Simulation summary

DFT-LDA predicts that Fe3InO6 (No. 146) (remark: doubtful) has an electron band mass of 3.72 m_e.

SCAN gives GaIn3Sc3N7 (No. 160) ((0001)-plane biaxial strain: +0.75%) an electron band mass of 0.36 m_e.

r2SCAN meta-GGA predicts that rock-salt AgCl (Fm-3m) (+1.6% biaxial strain in the (111) plane) has an electron band mass of 0.29 m_e. Experimentally, unstrained AgCl (Fm-3m) has an electron mass of 0.43 m_e (polaron).

vdW-DF-cx gives In3GaSe3S (P3m1) an electron band mass of 0.07 m_e.

DFT-LDA predicts that TiO2 (P6422) (-3% biaxial strain in the (0001) plane, other dimensions held) has an electron band mass of 1.18 m_e. In the lab, unstrained TiO2 (anatase, I41/amd) shows an electron mass of 1 m_e (approximate).

rev-vdW-DF2 predicts that ordered Sn0.25Ge0.75Se (No. 6) (-2.4% [010] uniaxial strain) (remark: doubtful) has an electron band mass of 0.39 m_e.

DFT (PBEsol) gives Pb3F5Cl (No. 36) (at a pressure of 4.5 GPa) (remark: doubtful) an electron band mass of 0.83 m_e.

SCAN predicts that ZrLi2F6 (No. 162) ((0001)-plane biaxial strain: -1%) (remark: doubtful) has an electron band mass of 4.56 m_e.

r2SCAN meta-GGA gives ordered W0.75Mo0.25Te2 (No. 187) (remark: doubtful) an electron band mass of 0.50 m_e.

DFT (PBE) gives orthorhombic perovskite PbBaO3 (-0.5% [100] uniaxial strain) (remark: doubtful: the gap is so narrow that the bands may be inverted) an electron band mass of 0.70 m_e.

DFT (PBEsol) predicts that NaCsGe2Br6 (No. 6) has an electron band mass of 0.46 m_e.

DFT (PBEsol) gives ordered Sc0.5Al0.5N (No. 156) (-3.6% [11-20] uniaxial strain) (remark: doubtful) an electron band mass of 0.81 m_e.

rev-vdW-DF2 predicts that 2H-WSe2 (P63/mmc) (-0.75% biaxial strain in the (0001) plane) has an electron band mass of 0.46 m_e.

r2SCAN meta-GGA predicts that Ti3Hf3N8 (Imm2) has an electron band mass of 0.40 m_e.

DFT (PBE) predicts that SnTi2Ba3O9 (No. 38) (+2.4% [001] uniaxial strain, lateral dimensions fixed) has an electron band mass of 2.81 m_e.

DFT (PBE) predicts that AlScLu2O6 (No. 87) (at a pressure of 4 GPa) has an electron band mass of 0.89 m_e.